First-principles data

Crystal  Case  Theory  Remark  Result
the gas-phase protolysis Pt(CH3)2(CO)2 + HCOOH → Pt(HCOO)(CH3)(CO)2 + CH4  -  transition-state theory with Eckart tunneling on PW6B95-D3(BJ)//ωB97X-D3(BJ)  the same calculation in ωB97M-V missed its lab check on rates  log₁₀ of the rate coefficient in cm³ molecule⁻¹ s⁻¹ at 100 °C in the high-pressure limit -30.5; log₁₀ of the rate coefficient in cm³ molecule⁻¹ s⁻¹ at 200 °C in the high-pressure limit -27.2; log₁₀ of the rate coefficient in cm³ molecule⁻¹ s⁻¹ at 300 °C in the high-pressure limit -25.0; log₁₀ of the rate coefficient in cm³ molecule⁻¹ s⁻¹ at 400 °C in the high-pressure limit -23.4
the gas-phase ligand exchange WF6 + GeH4 → WHF5 + GeH3F  -  transition-state theory with Eckart tunneling on CCSD(T)//ωB97X-D3(BJ)  not checked against measurements; its basis overbinds saddles with such heavy atoms, so the barrier is probably too low  log₁₀ of the rate coefficient in cm³ molecule⁻¹ s⁻¹ at 100 °C in the high-pressure limit -32.4; log₁₀ of the rate coefficient in cm³ molecule⁻¹ s⁻¹ at 200 °C in the high-pressure limit -28.2; log₁₀ of the rate coefficient in cm³ molecule⁻¹ s⁻¹ at 300 °C in the high-pressure limit -25.5; log₁₀ of the rate coefficient in cm³ molecule⁻¹ s⁻¹ at 400 °C in the high-pressure limit -23.5
gas-phase oxidative addition Ru(C2H5)Cp(CO) + PH3 → RuH(C2H5)(PH2)Cp(CO)  -  transition-state theory with Eckart tunneling on ωB97M-V//ωB97X-D3(BJ)  this method missed its lab check on rates; overstated, as the saddle lies below the reactants; may be far slower at low pressure  log₁₀ of the rate coefficient in cm³ molecule⁻¹ s⁻¹ at 100 °C in the high-pressure limit -14.8; log₁₀ of the rate coefficient in cm³ molecule⁻¹ s⁻¹ at 200 °C in the high-pressure limit -14.6; log₁₀ of the rate coefficient in cm³ molecule⁻¹ s⁻¹ at 300 °C in the high-pressure limit -14.3; log₁₀ of the rate coefficient in cm³ molecule⁻¹ s⁻¹ at 400 °C in the high-pressure limit -14.2
gas-phase silylation Co(Me-amd)2 + SiH4 → Co(Me-amd)(SiH3) + HMe-amd  HMe-amd: N,N'-dimethylacetamidine, Me-amd: N,N'-dimethylacetamidinate  transition-state theory with Eckart tunneling on ωB97M-V//ωB97X-D3(BJ)  not checked against measurements  log₁₀ of the rate coefficient in cm³ molecule⁻¹ s⁻¹ at 100 °C in the high-pressure limit -25.7; log₁₀ of the rate coefficient in cm³ molecule⁻¹ s⁻¹ at 200 °C in the high-pressure limit -22.8; log₁₀ of the rate coefficient in cm³ molecule⁻¹ s⁻¹ at 300 °C in the high-pressure limit -21.0; log₁₀ of the rate coefficient in cm³ molecule⁻¹ s⁻¹ at 400 °C in the high-pressure limit -19.6
exchange reaction Pt(CH2CHCH2)2(g) + Si2H6(g) → PtH(CH2CHCH2)(g) + CH2CHCH2SiH2SiH3(g)  -  transition-state theory with Eckart tunneling on r2SCAN-D4//ωB97X-D3(BJ)  not checked against measurements; a lower saddle may exist  log₁₀ of the rate coefficient in cm³ molecule⁻¹ s⁻¹ at 100 °C in the high-pressure limit -22.4; log₁₀ of the rate coefficient in cm³ molecule⁻¹ s⁻¹ at 200 °C in the high-pressure limit -20.0; log₁₀ of the rate coefficient in cm³ molecule⁻¹ s⁻¹ at 300 °C in the high-pressure limit -18.9; log₁₀ of the rate coefficient in cm³ molecule⁻¹ s⁻¹ at 400 °C in the high-pressure limit -18.2
the gas-phase addition WO2Cl2 + GeH4 → W(GeH3O)(OH)Cl2  -  transition-state theory with Eckart tunneling on CCSD(T)//ωB97X-D3(BJ)  not checked against measurements; needs a change of spin, so may be far slower; may be far slower at low pressure; a path in another spin may be far faster; strong spin-orbit coupling is left out; its basis overbinds saddles with such heavy atoms, so the barrier is probably too low  log10 k_HPL (singlet pathway, T = 100 °C, k in cm³/molecule/s) -43.4; log10 k_HPL (singlet pathway, T = 200 °C, k in cm³/molecule/s) -37.1; log10 k_HPL (singlet pathway, T = 300 °C, k in cm³/molecule/s) -33.0; log10 k_HPL (singlet pathway, T = 400 °C, k in cm³/molecule/s) -30.0
gas-phase ligand exchange PtH(CH3)2Cp + AlH3 → PtH2(CH3)Cp + AlH2(CH3)  -  transition-state theory with Eckart tunneling on PBE0-D3(BJ)//ωB97X-D3(BJ)  not checked against measurements  log₁₀ of the rate coefficient in cm³ molecule⁻¹ s⁻¹ at 100 °C in the high-pressure limit -17.9; log₁₀ of the rate coefficient in cm³ molecule⁻¹ s⁻¹ at 200 °C in the high-pressure limit -17.1; log₁₀ of the rate coefficient in cm³ molecule⁻¹ s⁻¹ at 300 °C in the high-pressure limit -16.5; log₁₀ of the rate coefficient in cm³ molecule⁻¹ s⁻¹ at 400 °C in the high-pressure limit -16.1
the gas-phase protolysis Sn(CH3)2Cl2 + HCl → Sn(CH3)Cl3 + CH4  -  transition-state theory with Eckart tunneling on PW6B95-D3(BJ)//ωB97X-D3(BJ)  the same calculation in ωB97M-V missed its lab check on rates  log₁₀ of the rate coefficient in cm³ molecule⁻¹ s⁻¹ at 100 °C in the high-pressure limit -29.1; log₁₀ of the rate coefficient in cm³ molecule⁻¹ s⁻¹ at 200 °C in the high-pressure limit -25.8; log₁₀ of the rate coefficient in cm³ molecule⁻¹ s⁻¹ at 300 °C in the high-pressure limit -23.6; log₁₀ of the rate coefficient in cm³ molecule⁻¹ s⁻¹ at 400 °C in the high-pressure limit -22.0
gas-phase reaction InF3 + PH3 → In(PH2)F2 + HF  -  transition-state theory with Eckart tunneling on PBE0-D3(BJ)//ωB97X-D3(BJ)  the same calculation in ωB97M-V missed its lab check on rates  log₁₀ of the rate coefficient in cm³ molecule⁻¹ s⁻¹ at 100 °C in the high-pressure limit -12.7; log₁₀ of the rate coefficient in cm³ molecule⁻¹ s⁻¹ at 200 °C in the high-pressure limit -12.8; log₁₀ of the rate coefficient in cm³ molecule⁻¹ s⁻¹ at 300 °C in the high-pressure limit -12.8; log₁₀ of the rate coefficient in cm³ molecule⁻¹ s⁻¹ at 400 °C in the high-pressure limit -12.8
exchange reaction MoO(CH3)2Cl2(g) + Al(CH3)3(g) → MoO(CH3)3Cl(g) + Al(CH3)2Cl(g)  -  transition-state theory with Eckart tunneling on r2SCAN-D4//ωB97X-D3(BJ) (ωB97X-V for some structures)  not checked against measurements; overstated, as the saddle lies below the reactants  log₁₀ of the rate coefficient in cm³ molecule⁻¹ s⁻¹ at 100 °C in the high-pressure limit -12.8; log₁₀ of the rate coefficient in cm³ molecule⁻¹ s⁻¹ at 200 °C in the high-pressure limit -13.5; log₁₀ of the rate coefficient in cm³ molecule⁻¹ s⁻¹ at 300 °C in the high-pressure limit -13.8; log₁₀ of the rate coefficient in cm³ molecule⁻¹ s⁻¹ at 400 °C in the high-pressure limit -14.1
the gas-phase protolysis W(CH3O)Br4 + CH3OH → W(CH3O)2Br3 + HBr  -  transition-state theory with Eckart tunneling on PBE0-D3(BJ)//ωB97X-D3(BJ)  the same calculation in ωB97M-V missed its lab check on rates; overstated, as the saddle lies below the reactants; strong spin-orbit coupling is left out  log₁₀ of the rate coefficient in cm³ molecule⁻¹ s⁻¹ at 100 °C in the high-pressure limit -13.0; log₁₀ of the rate coefficient in cm³ molecule⁻¹ s⁻¹ at 200 °C in the high-pressure limit -13.4; log₁₀ of the rate coefficient in cm³ molecule⁻¹ s⁻¹ at 300 °C in the high-pressure limit -13.7; log₁₀ of the rate coefficient in cm³ molecule⁻¹ s⁻¹ at 400 °C in the high-pressure limit -13.8
the gas-phase abstraction Ir(Me-amd)(CO)2 + NH2 → Ir(CH3NC(CH2)NCH3)(CO)2 + NH3  Me-amd: N,N'-dimethylacetamidinate  transition-state theory with Eckart tunneling on r2SCAN-D4//ωB97X-D3(BJ)  not checked against measurements  log₁₀ of the rate coefficient in cm³ molecule⁻¹ s⁻¹ at 100 °C in the high-pressure limit -13.9; log₁₀ of the rate coefficient in cm³ molecule⁻¹ s⁻¹ at 200 °C in the high-pressure limit -13.8; log₁₀ of the rate coefficient in cm³ molecule⁻¹ s⁻¹ at 300 °C in the high-pressure limit -13.6; log₁₀ of the rate coefficient in cm³ molecule⁻¹ s⁻¹ at 400 °C in the high-pressure limit -13.5
the gas-phase ligand exchange SiH2(CH3)2 + SiH4 → SiH3CH3 + SiH3CH3  -  transition-state theory with Eckart tunneling on ωB97M-V//ωB97X-D3(BJ)  not checked against measurements  log₁₀ of the rate coefficient in cm³ molecule⁻¹ s⁻¹ at 100 °C in the high-pressure limit -54.3; log₁₀ of the rate coefficient in cm³ molecule⁻¹ s⁻¹ at 200 °C in the high-pressure limit -45.7; log₁₀ of the rate coefficient in cm³ molecule⁻¹ s⁻¹ at 300 °C in the high-pressure limit -40.0; log₁₀ of the rate coefficient in cm³ molecule⁻¹ s⁻¹ at 400 °C in the high-pressure limit -36.0
the gas-phase reaction Hf(MeCp)2(CH3)2 + Si(OH)(CH3)(OSiH3)2 → Hf(OSi(CH3)(OSiH3)2)(MeCp)2(CH3) + CH4  second reactant: a molecular model of a silanol beside a methyl; surface modeled: a low-k organosilicate  transition-state theory with Eckart tunneling on PBE0-D3(BJ)//ωB97X-D3(BJ)  not checked against measurements; overstated, as the saddle lies below the reactants  log₁₀ of the rate coefficient in cm³ molecule⁻¹ s⁻¹ at 100 °C in the high-pressure limit -18.3; log₁₀ of the rate coefficient in cm³ molecule⁻¹ s⁻¹ at 200 °C in the high-pressure limit -18.3; log₁₀ of the rate coefficient in cm³ molecule⁻¹ s⁻¹ at 300 °C in the high-pressure limit -18.4; log₁₀ of the rate coefficient in cm³ molecule⁻¹ s⁻¹ at 400 °C in the high-pressure limit -18.4
gas-phase reaction RuH(O)F3 + H2 → RuH2(O)F2 + HF  -  transition-state theory with Eckart tunneling on ωB97M-V//ωB97X-D3(BJ)  this method missed its lab check on rates; a species has a lower, rearranged form  log₁₀ of the rate coefficient in cm³ molecule⁻¹ s⁻¹ at 100 °C in the high-pressure limit -27.2; log₁₀ of the rate coefficient in cm³ molecule⁻¹ s⁻¹ at 200 °C in the high-pressure limit -24.0; log₁₀ of the rate coefficient in cm³ molecule⁻¹ s⁻¹ at 300 °C in the high-pressure limit -21.9; log₁₀ of the rate coefficient in cm³ molecule⁻¹ s⁻¹ at 400 °C in the high-pressure limit -20.4
the gas-phase abstraction Ta(CH3)3Cl2 + GeH3 → Ta(CH3)3Cl + GeH3Cl  -  transition-state theory with Eckart tunneling on PW6B95-D3(BJ)//ωB97X-D3(BJ)  not checked against measurements; a structure keeps a stray imaginary mode; strong spin-orbit coupling is left out  log₁₀ of the rate coefficient in cm³ molecule⁻¹ s⁻¹ at 100 °C in the high-pressure limit -17.0; log₁₀ of the rate coefficient in cm³ molecule⁻¹ s⁻¹ at 200 °C in the high-pressure limit -16.3; log₁₀ of the rate coefficient in cm³ molecule⁻¹ s⁻¹ at 300 °C in the high-pressure limit -15.8; log₁₀ of the rate coefficient in cm³ molecule⁻¹ s⁻¹ at 400 °C in the high-pressure limit -15.4
the gas-phase protolysis NiCp(NO) + N2H4 → Ni(NH2NH)(NO) + CpH  -  transition-state theory with Eckart tunneling on PW6B95-D3(BJ)//ωB97X-D3(BJ)  the same calculation in ωB97M-V missed its lab check on rates; spin-contaminated  log₁₀ of the rate coefficient in cm³ molecule⁻¹ s⁻¹ at 100 °C in the high-pressure limit -33.6; log₁₀ of the rate coefficient in cm³ molecule⁻¹ s⁻¹ at 200 °C in the high-pressure limit -29.2; log₁₀ of the rate coefficient in cm³ molecule⁻¹ s⁻¹ at 300 °C in the high-pressure limit -26.4; log₁₀ of the rate coefficient in cm³ molecule⁻¹ s⁻¹ at 400 °C in the high-pressure limit -24.3
gas-phase reaction WHCl4 + H2 → WH2Cl3 + HCl  -  transition-state theory with Eckart tunneling on PW6B95-D3(BJ)//ωB97X-D3(BJ) (ωB97X-V for some structures)  the same calculation in ωB97M-V missed its lab check on rates; strong spin-orbit coupling is left out  log₁₀ of the rate coefficient in cm³ molecule⁻¹ s⁻¹ at 100 °C in the high-pressure limit -25.3; log₁₀ of the rate coefficient in cm³ molecule⁻¹ s⁻¹ at 200 °C in the high-pressure limit -22.5; log₁₀ of the rate coefficient in cm³ molecule⁻¹ s⁻¹ at 300 °C in the high-pressure limit -20.6; log₁₀ of the rate coefficient in cm³ molecule⁻¹ s⁻¹ at 400 °C in the high-pressure limit -19.3
protolytic ligand substitution of AlF3(g) with CH3C(O)OH(g) that produces Al(CH3C(O)O)F2(g) and releases HF(g)  -  transition-state theory with Eckart tunneling on CCSD(T)//ωB97X-D3(BJ)  the same calculation in ωB97M-V missed its lab check on rates; in ωB97M-V at 300 °C it's limited by collisions, so only an upper bound; overstated, as the saddle lies below the reactants; the pair may be trapped as a complex  log₁₀ of the rate coefficient in cm³ molecule⁻¹ s⁻¹ at 100 °C in the high-pressure limit -9.4; log₁₀ of the rate coefficient in cm³ molecule⁻¹ s⁻¹ at 200 °C in the high-pressure limit -9.5; log₁₀ of the rate coefficient in cm³ molecule⁻¹ s⁻¹ at 300 °C in the high-pressure limit -9.8; log₁₀ of the rate coefficient in cm³ molecule⁻¹ s⁻¹ at 400 °C in the high-pressure limit -10.3
gas-phase protonolysis of (EtCp)Rh(CO)2 by CH3SH, giving Rh(CH3S)(CO)2 and EtCpH  EtCpH: 1-ethylcyclopentadiene  transition-state theory with Eckart tunneling on PW6B95-D3(BJ)//ωB97X-D3(BJ)  the same calculation in ωB97M-V missed its lab check on rates; part of the path wasn't followed, so the barrier may be higher  log₁₀ of the rate coefficient in cm³ molecule⁻¹ s⁻¹ at 100 °C in the high-pressure limit -25.5; log₁₀ of the rate coefficient in cm³ molecule⁻¹ s⁻¹ at 200 °C in the high-pressure limit -23.3; log₁₀ of the rate coefficient in cm³ molecule⁻¹ s⁻¹ at 300 °C in the high-pressure limit -21.8; log₁₀ of the rate coefficient in cm³ molecule⁻¹ s⁻¹ at 400 °C in the high-pressure limit -20.7
abstraction reaction Si(CH3)4 + NH2 → Si(CH2)(CH3)3 + NH3 in the gas phase  -  transition-state theory with Eckart tunneling on CCSD(T)//ωB97X-D3(BJ)  this method's rates of abstraction were about tenfold off measurements  log₁₀ of the rate coefficient in cm³ molecule⁻¹ s⁻¹ at 100 °C in the high-pressure limit -16.5; log₁₀ of the rate coefficient in cm³ molecule⁻¹ s⁻¹ at 200 °C in the high-pressure limit -15.8; log₁₀ of the rate coefficient in cm³ molecule⁻¹ s⁻¹ at 300 °C in the high-pressure limit -15.2; log₁₀ of the rate coefficient in cm³ molecule⁻¹ s⁻¹ at 400 °C in the high-pressure limit -14.8
exchange reaction Rh(CH2CHCH2)3(g) + Zn(C2H5)2(g) → Rh(CH2CHCH2)2(C2H5)(g) + Zn(CH2CHCH2)(C2H5)(g)  -  transition-state theory with Eckart tunneling on ωB97M-V//ωB97X-D3(BJ)  not checked against measurements; part of the path wasn't followed, so the barrier may be higher; a lower saddle may exist  log₁₀ of the rate coefficient in cm³ molecule⁻¹ s⁻¹ at 100 °C in the high-pressure limit -21.8; log₁₀ of the rate coefficient in cm³ molecule⁻¹ s⁻¹ at 200 °C in the high-pressure limit -20.8; log₁₀ of the rate coefficient in cm³ molecule⁻¹ s⁻¹ at 300 °C in the high-pressure limit -20.0; log₁₀ of the rate coefficient in cm³ molecule⁻¹ s⁻¹ at 400 °C in the high-pressure limit -19.5
gas-phase abstraction Ti(N(CH3)2)2Cl2 + CH3 → Ti(CH3NCH2)(N(CH3)2)Cl2 + CH4  -  transition-state theory with Eckart tunneling on PBE0-D3(BJ)//ωB97X-D3(BJ)  not checked against measurements  log₁₀ of the rate coefficient in cm³ molecule⁻¹ s⁻¹ at 100 °C in the high-pressure limit -15.4; log₁₀ of the rate coefficient in cm³ molecule⁻¹ s⁻¹ at 200 °C in the high-pressure limit -15.1; log₁₀ of the rate coefficient in cm³ molecule⁻¹ s⁻¹ at 300 °C in the high-pressure limit -14.8; log₁₀ of the rate coefficient in cm³ molecule⁻¹ s⁻¹ at 400 °C in the high-pressure limit -14.5
gas-phase reaction MoH2Cp2 + Si(OCH3)(OSiH3)3 → MoH2(CH3O)Cp + Si(OSiH3)3(cyclo[CHCHCHCHCH])  second reactant: a molecular model of a methoxy group; surface modeled: silica  transition-state theory with Eckart tunneling on PW6B95-D3(BJ)//ωB97X-D3(BJ)  not checked against measurements  log₁₀ of the rate coefficient in cm³ molecule⁻¹ s⁻¹ at 100 °C in the high-pressure limit -46.7; log₁₀ of the rate coefficient in cm³ molecule⁻¹ s⁻¹ at 200 °C in the high-pressure limit -40.6; log₁₀ of the rate coefficient in cm³ molecule⁻¹ s⁻¹ at 300 °C in the high-pressure limit -36.5; log₁₀ of the rate coefficient in cm³ molecule⁻¹ s⁻¹ at 400 °C in the high-pressure limit -33.6
the gas-phase protolysis Al(CH3O)(CH3)2 + CH3OH → Al(CH3O)2(CH3) + CH4  -  transition-state theory with Eckart tunneling on PW6B95-D3(BJ)//ωB97X-D3(BJ)  the same calculation in ωB97M-V missed its lab check on rates; overstated, as the saddle lies below the reactants  log₁₀ of the rate coefficient in cm³ molecule⁻¹ s⁻¹ at 100 °C in the high-pressure limit -13.2; log₁₀ of the rate coefficient in cm³ molecule⁻¹ s⁻¹ at 200 °C in the high-pressure limit -13.5; log₁₀ of the rate coefficient in cm³ molecule⁻¹ s⁻¹ at 300 °C in the high-pressure limit -13.6; log₁₀ of the rate coefficient in cm³ molecule⁻¹ s⁻¹ at 400 °C in the high-pressure limit -13.7
gas-phase reaction RuOClF3 + HCl → RuOCl2F2 + HF  -  transition-state theory with Eckart tunneling on CCSD(T)//ωB97X-D3(BJ)  the same calculation in ωB97M-V missed its lab check on rates; its basis overbinds saddles with such heavy atoms, so the barrier is probably too low  log₁₀ of the rate coefficient in cm³ molecule⁻¹ s⁻¹ at 100 °C in the high-pressure limit -18.2; log₁₀ of the rate coefficient in cm³ molecule⁻¹ s⁻¹ at 200 °C in the high-pressure limit -17.2; log₁₀ of the rate coefficient in cm³ molecule⁻¹ s⁻¹ at 300 °C in the high-pressure limit -16.5; log₁₀ of the rate coefficient in cm³ molecule⁻¹ s⁻¹ at 400 °C in the high-pressure limit -16.0
gas-phase oxidative addition Ir(hfac)(CO) + N2H4 → Ir(hfac)(NH2)2(CO)  hfac: hexafluoroacetylacetonate  transition-state theory with Eckart tunneling on ωB97M-V//ωB97X-D3(BJ)  this method missed its lab check on rates; spin-contaminated; overstated, as the saddle lies below the reactants; may be far slower at low pressure  log₁₀ of the rate coefficient in cm³ molecule⁻¹ s⁻¹ at 100 °C in the high-pressure limit -14.4; log₁₀ of the rate coefficient in cm³ molecule⁻¹ s⁻¹ at 200 °C in the high-pressure limit -14.4; log₁₀ of the rate coefficient in cm³ molecule⁻¹ s⁻¹ at 300 °C in the high-pressure limit -14.4; log₁₀ of the rate coefficient in cm³ molecule⁻¹ s⁻¹ at 400 °C in the high-pressure limit -14.3
gas-phase reaction W(CH3O)2F4 + CH3OH → W(CH3O)3F3 + HF  -  transition-state theory with Eckart tunneling on r2SCAN-D4//ωB97X-D3(BJ)  the same calculation in ωB97M-V missed its lab check on rates  log₁₀ of the rate coefficient in cm³ molecule⁻¹ s⁻¹ at 100 °C in the high-pressure limit -21.1; log₁₀ of the rate coefficient in cm³ molecule⁻¹ s⁻¹ at 200 °C in the high-pressure limit -19.8; log₁₀ of the rate coefficient in cm³ molecule⁻¹ s⁻¹ at 300 °C in the high-pressure limit -19.0; log₁₀ of the rate coefficient in cm³ molecule⁻¹ s⁻¹ at 400 °C in the high-pressure limit -18.3
exchange reaction BBr3(g) + SiH2Cl2(g) → BHBr2(g) + SiHBrCl2(g)  -  transition-state theory with Eckart tunneling on PW6B95-D3(BJ)//ωB97X-D3(BJ)  not checked against measurements  log₁₀ of the rate coefficient in cm³ molecule⁻¹ s⁻¹ at 100 °C in the high-pressure limit -25.5; log₁₀ of the rate coefficient in cm³ molecule⁻¹ s⁻¹ at 200 °C in the high-pressure limit -23.3; log₁₀ of the rate coefficient in cm³ molecule⁻¹ s⁻¹ at 300 °C in the high-pressure limit -21.8; log₁₀ of the rate coefficient in cm³ molecule⁻¹ s⁻¹ at 400 °C in the high-pressure limit -20.8
abstraction reaction SiH(CH3)3 + CH3 → SiH(CH2)(CH3)2 + CH4 in the gas phase  -  transition-state theory with Eckart tunneling on CCSD(T)//ωB97X-D3(BJ)  this method's rates of abstraction were about tenfold off measurements  log₁₀ of the rate coefficient in cm³ molecule⁻¹ s⁻¹ at 100 °C in the high-pressure limit -19.0; log₁₀ of the rate coefficient in cm³ molecule⁻¹ s⁻¹ at 200 °C in the high-pressure limit -17.8; log₁₀ of the rate coefficient in cm³ molecule⁻¹ s⁻¹ at 300 °C in the high-pressure limit -17.0; log₁₀ of the rate coefficient in cm³ molecule⁻¹ s⁻¹ at 400 °C in the high-pressure limit -16.3
gas-phase abstraction Rh(EtCp)(cod) + H → Rh(cyclo[C(CH2CH2)CHCHCHCH])(cod) + H2  cod: 1,5-cyclooctadiene  transition-state theory with Eckart tunneling on PW6B95-D3(BJ)//ωB97X-D3(BJ)  not checked against measurements  log₁₀ of the rate coefficient in cm³ molecule⁻¹ s⁻¹ at 100 °C in the high-pressure limit -14.9; log₁₀ of the rate coefficient in cm³ molecule⁻¹ s⁻¹ at 200 °C in the high-pressure limit -14.1; log₁₀ of the rate coefficient in cm³ molecule⁻¹ s⁻¹ at 300 °C in the high-pressure limit -13.5; log₁₀ of the rate coefficient in cm³ molecule⁻¹ s⁻¹ at 400 °C in the high-pressure limit -13.1
gas-phase reaction SiH2IOCH3 + CH3OH → SiH2(OCH3)2 + HI  -  transition-state theory with Eckart tunneling on CCSD(T)//ωB97X-D3(BJ)  the same calculation in ωB97M-V missed its lab check on rates; its basis overbinds saddles with such heavy atoms, so the barrier is probably too low  log₁₀ of the rate coefficient in cm³ molecule⁻¹ s⁻¹ at 100 °C in the high-pressure limit -20.9; log₁₀ of the rate coefficient in cm³ molecule⁻¹ s⁻¹ at 200 °C in the high-pressure limit -19.6; log₁₀ of the rate coefficient in cm³ molecule⁻¹ s⁻¹ at 300 °C in the high-pressure limit -18.8; log₁₀ of the rate coefficient in cm³ molecule⁻¹ s⁻¹ at 400 °C in the high-pressure limit -18.2